Computed values

Q: What does optPBE-vdW give for hexagonal Ni6Ge2Si(10-10) (P-62m) (11.1 Å film)?
A: The N(E) within ~0.2 eV of E_F is 0.536 states/eV per atom.